Simulation summary

Within DFT-LDA, VHf2SeS5 in Cm (remark: doubtful: it includes the strain energy of another functional's geometry) is found to have an enthalpy of mixing ΔH_mix from the P-31m end members VHf2Se6 and VHf2S6 of 4.676 meV per atom.

Within HSE12, La2Zn2CdGa2 in #12 is found to have a density of states within about 0.4 eV of the Fermi energy of 0.414 states/eV per atom and an enthalpy of mixing ΔH_mix from the C2/m end members La2Zn3Ga2 and La2Cd3Ga2 of -25.16 meV per atom.

Within HSE06 hybrid DFT, Cu3Au-type Pt3Sn(311) surface (d_slab = 3.6 Å) is found to have a calculated E_gap of 0.00 eV.

Within DFT (PBEsol), the (110) surface of EuHg in Pm-3m (10.7 Å film) is found to have a ⟨dNN⟩ of 3.214 Å, a distance between the top and bottom atomic planes of the slab of 8.097 Å and a separation of the closest pair of atoms of 3.196 Å.

Within HSE06 hybrid DFT, Ru3Al2B2(100) surface in #65 (d_slab = 6.0 Å) is found to have a work function Φ of 4.07 eV.

Ti4IrAu in #123 was studied in r2SCAN+rVV10, where its density of states within about 0.4 eV of the Fermi energy equals 0.513 states/eV per atom.

Mg2InRu3Co6C3 in C2/m was studied in DFT (PBEsol), where its D_calc equals 8.277 g/cm3, its ⟨dNN⟩ equals 2.069 Å, its lattice constant a equals 9.605 Å, its lattice constant b equals 5.361 Å, its c-axis lattice parameter equals 6.679 Å and its angle β between the conventional lattice vectors a and c equals 92.70 deg.

ScHfIr2 in #123 was studied in PET-MAD-S 1.6 (machine-learned potential) (remark: without LO-TO splitting), where its highest-frequency Γ mode without LO–TO splitting equals 273 1/cm.